Cd2AsPSe6 [R3], ultrathin sheet, 1 monolayer | rVV10 (remark: doubtful) | electron affinity (EA): 4.95 eV
ordered Ge0.5Si0.5O2(001) [P2_1/c], 7.0 Å thick | PBE+D3(BJ) | electron affinity (EA): 4.32 eV
InS [P63/mmc], sheet, 2 layers | HSE06@PBE | electron affinity (EA): 4.49 eV
Hg3CdMgS5(100) [Imm2], 4.1 Å thick | DFT (PBEsol) | electron affinity (EA): 4.21 eV
AlGaIn4N6(010) [Cm], 5.1 Å thick | DFT (PBEsol) | electron affinity (EA): 4.60 eV
NaCuO2 [C2/m], (010) surface, 5.5 Å film | r2SCAN meta-GGA | electron affinity (EA): 5.38 eV
ordered Ge0.25Si0.75(100) [Pmn2_1], 7.8 Å slab, dangling bonds saturated with H | optB86b-vdW | electron affinity (EA): 3.24 eV
bismuth oxyselenide(101) [I4/mmm], 3.7 Å thick | DFT-LDA | electron affinity (EA): 3.88 eV
yttria(0001) [R-3c], 10.1 Å thick | HSE06@PBE | electron affinity (EA): 0.99 eV [experimental value: Y2O3 (Ia-3): electron affinity = 1.84 eV]
wurtzite GaAs [P63mc], (11-20) surface, 4.0 Å film | DFT (PBEsol) | electron affinity (EA): 3.79 eV [experimental value: GaAs (F-43m): electron affinity = 4.07 eV (300 K)]
α-stannous oxide, ultrathin sheet, 3 layers thick | rVV10 | electron affinity (EA): 3.98 eV [experimental value: SnO (P4/nmm): electron affinity = 3.8 eV (printed film about 4 nm thick, UPS)]
3R-WS2 [R3m], sheet, 3 layers | DFT (PBE) (remark: doubtful) | electron affinity (EA): 4.00 eV
Pb2K2Si2O7(10-10) [P-3], 5.0 Å thick | DFT (PBEsol) | electron affinity (EA): 1.57 eV
Sn2Ge2SeS7, sheet | HSE03 (remark: doubtful) | electron affinity (EA): 5.41 eV
ZnLaSbO, film, in (100) orientation,, ~8 Å thick, indexed on the ordered crystal's axes, outermost Sb replaced by Bi | HSE06 hybrid DFT | electron affinity (EA): 2.20 eV
Al2Ga3As3Sb2(11-20) [R3m], 4.1 Å thick | DFT (PBEsol) | electron affinity (EA): 3.75 eV
Zn2CdMgO4(11-20) [P3m1], 5.0 Å thick | DFT (PBE) | electron affinity (EA): 4.21 eV
w-aluminum nitride(11-20), 9.4 Å thick | HSE06@PBE | electron affinity (EA): 2.53 eV [experimental value: AlN (wurtzite, P63mc): electron affinity = 1.9 eV (298 K)]
ZrPCl [P3m1], sheet, 3 layers | HSE06@PBE (remark: doubtful) | electron affinity (EA): 3.35 eV
indium(III) antimonide, film, in (110) orientation,, t ≈ 11 Å, outermost Sb atoms replaced with Bi | DFT-LDA | electron affinity (EA): 3.95 eV
magnesium orthosilicate(010) [Pbam], 8.8 Å thick | DFT (PBEsol) | electron affinity (EA): 2.30 eV
Sc2CSe(11-20) [R-3m], 7.0 Å thick | DFT (PBE) | electron affinity (EA): 3.25 eV
ordered In0.5Al0.5N(11-20) [P3m1], 6.6 Å thick | DFT (PBE) | electron affinity (EA): 4.05 eV
indium(III) phosphide, film, in (110) orientation,, t ≈ 12 Å, outermost P atoms replaced with Sb | HSE06@PBE | electron affinity (EA): 3.61 eV